Calculated properties

Formula	Space group	Case	Functional	Remark	Result
amorphous SiO2 with 4.1 OH per nm²	-	reaction [C7H17NO2Si]H* + Ru(EtCp)2 → [C7H17NO2Si]Ru(EtCp)* + EtCpH (Ru(EtCp)2 = bis(ethylcyclopentadienyl)ruthenium) at a full inhibitor layer of (3-aminopropyl)triethoxysilane (bound by APTES + H* → SiC7H18NO2* + C2H6O; 1.4 per nm²), 1.45 nm² cell	rev-vdW-DF2//r²SCAN+rVV10	not checked against measurements; one patch of a glass that a learned potential made; the slab has a lower form	reaction energy (from the separated reactants to the adsorbed products) 1.33 eV
W	Im-3m	Pt_W at the unstable stacking fault along the 1/2[11-1] slip path on (112)	DFT (r2SCAN)	-	Bader charge of Pt (on the site nearest the fault plane) -1.27 e; distance from Pt to its nearest atom (on the site nearest the fault plane) 2.681 Å; Bader charge of Pt (far from the fault) -1.29 e; distance from Pt to its nearest atom (far from the fault) 2.78 Å; relaxation volume (far from the fault) -0.3 Å³
Ru(0001) with adsorbed CH2NH	-	-	RPBE//rev-vdW-DF2	the same calculation in rev-vdW-DF2 missed its lab check	adsorption energy (negative if bound) -1.05 eV; formation energy (against CH4(g), NH3(g) and H2(g)) 1.41 eV
bare Cu(111) surface	-	ordered monolayer of C6H6O (R-OH → RO* + ½ H2, R = phenyl), packing density 5.21 molecules/nm², 2 per supercell	optB88-vdW on rev-vdW-DF2 geometries	this kind of calculation missed its lab check; such changes were mostly too negative; noisy by about 0.05 eV	change in work function on coating -0.90 eV
a-HfO2 with a surface OH coverage of 6.7 per nm²	-	reaction O-H* + Ru(EtCp)2 → O-Ru(EtCp)* + EtCpH (Ru(EtCp)2 = bis(ethylcyclopentadienyl)ruthenium) at a full inhibitor layer of trimethoxy(propyl)silane (bound by Si(nPr)(OMe)3 + H* → SiC5H13O2* + CH4O; 2.5 per nm²), less one molecule per cell,, lateral cell area 1.19 nm², under 10 Pa of gas	transition-state theory on ωB97M-V//r²SCAN+rVV10	not checked against measurements; a surface atom is drawn up, over an unknown barrier; an unconfirmed saddle; one patch of a glass that a learned potential made; with estimated vibrations	Arrhenius activation energy of the reaction from the adsorbed state (250 °C) 3.72 eV; log10 of the rate constant of the reaction from the adsorbed state in s⁻¹ (250 °C) -23.3; log10 of the reverse rate constant in s⁻¹ (250 °C) 6.8; log10 of the reaction probability per collision (250 °C) -32.0
a single Ag adatom on bare WC(0001), ending in W	-	unreacted with the surface	r²SCAN+rVV10	this method missed its lab check	binding energy against the free atom (positive if bound) 3.11 eV
Si(001)-(2×1):H with non-rebonded SB steps	-	reaction SiH3(g) + H* → SiH4(g) (abstraction by a radical) at a surface Si atom at a step's edge, in-plane supercell area 4.73 nm²	RPBE//r²SCAN+rVV10	r2SCAN+rVV10 missed its lab check on barriers; a barrierless path may exist; the surface has already gained unpaired spins	activation barrier (from the adsorbed state) 0.19 eV; overall barrier (largest rise from any state to a later one, desorption included) 0.20 eV
InGaZnO4 (amorphous, low density, 5.53 g/cm³)	-	Zn atom (bonded to 4 O at 1.84 to 2.19 Å), non-defective cell, melt-quench realization 8	r²SCAN with semicore states	such values missed their lab check; a learned potential made the glass	quadrupole coupling C_Q of ⁶⁷Zn -40.3 MHz
gaseous PtBr2	-	name: platinum dibromide	PBE0-D3(BJ)//ωB97X-D3(BJ)	not checked against measurements	vertical ionization energy 9.90 eV; vertical electron affinity 3.33 eV; adiabatic electron affinity 3.42 eV; anion vertical detachment energy 3.56 eV
clean (100) surface of TiN	-	bis(cyclopentadienyl)ruthenium adsorbed on a full inhibitor layer of acetylacetone (enol) (bound by Hacac → C5H7O2* + ½ H2; 3.4 per nm²), lateral cell area 1.78 nm², under 10 Pa of gas	transition-state theory on r²SCAN+rVV10	not checked against measurements; with estimated vibrations	log10 of the equilibrium fractional coverage by the intact molecule, ignoring reactions (250 °C) -7.6
bare Co(0001)	-	reaction HfCl4 → HfCl3* + Cl* at a full inhibitor layer of ethanol (bound by EtOH → C2H5O* + ½ H2; 5.4 per nm²), less one molecule per cell,, 1.47 nm² cell, gas at 10 Pa	transition-state theory on r²SCAN+rVV10	not checked against measurements; from a constrained structure, not a true saddle; the inhibitors move aside, over an unknown barrier; the reference layer relaxed to a lower form; the top may be a constrained point on the way into the layer; with estimated vibrations	log10 of the prefactor of the reaction from the adsorbed state in s⁻¹ (250 °C) 13.6; log10 of the rate constant of the reaction from the adsorbed state in s⁻¹ (250 °C) 9.4
H interstitial in 3:2:1 (In:Ga:Zn) amorphous In-Ga-Zn oxide	-	independent structural model 6 with 174 atoms	HSE06 (relaxed in HSE06) + transition-state theory with r²SCAN prefactors	a learned potential made the glass; the activation energy is too high, to judge by measurements	activation energy of the defect's diffusivity (charge +1, 100 to 400 °C) 1.22 eV; log10 of the diffusivity's Arrhenius prefactor in cm²/s (charge +1, 100 to 400 °C) -1.5
Ga2O3 in the amorphous phase	-	Ga atom (with a share of the trapped electrons; neighbours O at 1.86, 1.87 and 1.93 Å; nearest metal Ga at 2.39 Å; 2.81 Å from the defect) at interstitial H (charge -1; as a hydroxyl; nearest metals Ga at 2.5 Å, Ga at 2.5 Å, Ga at 2.8 Å, Ga at 3.0 Å and Ga at 3.0 Å)	r²SCAN ΔSCF	not checked against measurements; a learned potential made the glass; metals trap two of the electrons, and in HSE06 such forms are almost never as stable as charge +1; includes a lasting rearrangement of the glass; without the cell's charged background, about 0.2 eV higher per unit of positive charge	core-level Ga 2p binding-energy shift (relative to its element's mean in the defect-free film) -0.66 eV
YPd2O4	I41/a	r2SCAN structure	HSE06 + Boltzmann transport with a constant mean free path	the same calculation in r2SCAN missed its lab check; the mean Hall coefficient's sign depends on the scattering that is assumed; so anisotropic that a polycrystal's value can lie far from the mean; numerically unsure, as it hardly conducts in one direction	ordinary weak-field Hall coefficient at 295 K (negative if electron-like) (field along a) -1.93 ×10⁻¹⁰ m³/C; ordinary weak-field Hall coefficient at 295 K (negative if electron-like) (field along c) 0.008 ×10⁻¹⁰ m³/C; ordinary weak-field Hall coefficient at 295 K (negative if electron-like) (averaged over directions) -1.28 ×10⁻¹⁰ m³/C
the gas-phase dissociative electron attachment e⁻ + CF3OCH3 → CF3O⁻ + CH3	-	parent molecule: methyl trifluoromethyl ether	PBE0-D3(BJ)//ωB97X-D3(BJ)	not checked against measurements	thermochemical threshold energy at 0 K -0.35 eV
clean Mo(110) surface	-	Mo atom (in Cl4Mo; bonded to 4 Cl, and to 3 Mo of the surface) of the adsorbed product of the step MoCl5 → MoCl4* + Cl*, coverage 0.89 × 10¹⁴ cm⁻²	PBEsol ΔSCF on r²SCAN+rVV10 geometries	not checked against measurements; the product may have lower forms; less sure for a transition metal in a compound	core-level Mo 3d5/2 binding-energy shift (relative to Mo bonded to 6 C in gaseous hexacarbonylmolybdenum, after adding the adsorbate-free surface's work function) -2.23 eV
Ta_Al defect 2.1 Å beneath the Al/Co-terminated (110) surface of CoAl	-	-	r²SCAN+rVV10 on rescaled rev-vdW-DF2 geometries	the same calculation in rev-vdW-DF2 missed its lab check on pure metals; the slab may have a lower magnetic state	substitution energy (Ta taken from solid Ta, Al returned to solid Al) 0.43 eV; segregation energy (from the like site 4.1 Å deep, negative if this site is favored) -0.47 eV
Rh(211) with adsorbed CH2CCCHCHC	-	-	rev-vdW-DF2	this method missed its lab check	formation energy (against CH4(g) and H2(g)) 5.35 eV
Ru2Al3	I4/mmm	off-center O on the Ru site	DFT (r2SCAN)	-	relaxation volume (245-site supercell) 1.0 Å³; distance from the defect atom to the nearest Al atom 1.80 Å; displacement of the O defect atom from the center of its site 1.33 Å; Bader charge of the O defect atom -1.93 e
GaN	P6_3mc	(0001) I2 intrinsic stacking fault, 2% biaxial tensile strain in the plane	DFT (r2SCAN)	-	expansion normal to the fault 0.015 Å; step in an electron's potential energy across the fault (going towards the cation face) -0.256 eV
gas-phase ion-pair formation e⁻ + NEtMe → C2H5⁻ + NMe⁺ (rearranged) + e⁻	-	parent molecule: ethylmethylaminyl radical	r²SCAN-D4//ωB97X-D3(BJ)	not checked against measurements	thermochemical threshold energy at 0 K 10.95 eV
hydrogenated amorphous silicon nitride (SiN:H) with 20% H (modelled as Si44N62H26)	-	one CO2 molecule, at one cell's lowest site, centred 1.74 Å from the nearest atom of the undisturbed glass, closest contact O to H 1.97 Å, at rest	r²SCAN+rVV10	the glass is a bond-switching model; for the intact gas, which may also react with the glass	Bader charge of the molecule -0.08 e; longest bond length in the molecule 1.168 Å; largest displacement of an atom of the glass 0.64 Å; strain energy of the glass 0.36 eV
N_O in amorphous In-Ga-Zn-O (In:Ga:Zn = 1:1:4)	-	O site, d(O–Zn) = 1.99, 2.03, 2.04, 2.09 Å in the pristine structure	hybrid DFT (HSE06)	a learned potential made the glass; not checked against measurements, and a related check on crystals missed; a single hole may be bound too weakly; one site in one model	effective correlation energy U -0.16 eV
gas-phase reaction Hf(CH3O)(MeCp)2(CH3) + Si(OH)(NH2)3 → Hf(OSi(NH2)3)(MeCp)2(CH3) + CH3OH	-	second reactant: a molecular model of a silanol on nitride; surface modeled: silicon nitride	ωB97X-D3(BJ)	-	Hf-O distance (reacting bond in the first reactant) 1.95 Å; Hf-O Mayer bond order (reacting bond in the first reactant) 1.03; Hirshfeld charge on the Hf in the first reactant 0.56 e; H-O distance (reacting bond in the second reactant) 0.96 Å; H-O Mayer bond order (reacting bond in the second reactant) 0.94
bare β-Si3N4(0001)	-	band of the antisymmetric deformation of CH3 bonded to C (mixed with the antisymmetric deformation of CH3 bonded to N; scissor of CH2 bonded to C and N; 10 modes per cell) at the reacting site after the step Hf(NEtMe)4 → Hf(NEtMe)3* + NEtMe*, 1.5 nm² cell	r²SCAN+rVV10	the product may have lower forms	share of the named motion in the band 57 %
interstitial O near the interface of amorphous Al2O3 on amorphous InGa3Zn2O8	-	2.9 Å into the amorphous Al2O3 from interface 2, bonded to 4 Al at charge +2, bonded to 3 Al at charge -2, Fermi level at the VBM of amorphous InGa3Zn2O8, against O2 molecules	hybrid DFT (HSE06)	one site in one model; the defect moves or rebonds away from this site; not checked against measurements	formation energy (charge +2) -0.61 eV
adlayer of Cp on Ni/Si-terminated NiSi(010) (axes b < a < c)	-	slab cell with a surface area of 1.73 nm²	optB88-vdW//rev-vdW-DF2	not checked against measurements; a forced packing, past saturation	mean formation energy per adsorbate (5.2 per nm², against CH4(g) and H2(g)) 5.75 eV
amorphous 4:1:1 indium-gallium-zinc oxide	-	O atom (bonded to 2 In and 2 Zn at 1.93 to 2.29 Å), non-defective cell, melt-quench realization 1	LAK on r²SCAN geometries	such values missed their lab check; a learned potential made the glass	quadrupole coupling C_Q of ¹⁷O -2.02 MHz
gas-phase dissociative ionization e⁻ + MoO2(acac) → MoO(acac)⁺ + O + 2 e⁻	-	acac: acetylacetonato	ωB97M-V//ωB97X-D3(BJ)	not checked against measurements	thermochemical threshold energy at 0 K 12.84 eV
surface-bound WBr4 on silicon-terminated tetragonal WSi2(112)	-	-	RPBE//rev-vdW-DF2	the same calculation in rev-vdW-DF2 missed its lab check; the surface itself rearranges	adsorption energy (negative if bound) -1.50 eV; formation energy (against W(s), HBr(g) and H2(g)) -1.81 eV